Computed values

Crystal, Symmetry, System, Functional, Remark, Result
cubic diamond (carbon), -, "ε = +2.4% along [111], all other strain components zero", rev-vdW-DF2, -, ΔE vs. the undeformed cell 11.39 meV/atom; uniaxial normal stress (compression negative) 25.85 GPa
tetragonal AgAuGa4, "P4/mmm, #123", -, r2SCAN meta-GGA, -, mean atomic volume 19.1 A^3/atom
BeMg2CdTe4, P-42m, -, DFT (PBEsol), -, electron effective mass 0.16 m_e
Sc2AgZn, P4/mmm, -, vdW-DF3-opt1, -, mean atomic volume 18.6 A^3/atom
tetragonal Sn3Si, "P-4m2, #115", -, LAK, -, calculated VBM–CBM gap 0.00 eV
Hg3In3As2PSe3, Cm, -, r2SCAN+rVV10, doubtful: it includes the strain energy of another functional's geometry, mixing enthalpy with respect to R3m HgInAsSe and R3m HgInPSe 0.238 meV/atom
cubic PdAg3N, "Pm-3m, #221", -, DFT (PBEsol), without LO-TO splitting, highest-frequency Γ mode without LO–TO splitting 579 1/cm
NaInSnF6, P312, -0.5% biaxial strain in the (0001) plane, HSE06 hybrid DFT, -, lowest optical phonon frequency at Γ (imaginary shown as negative) 48.44 1/cm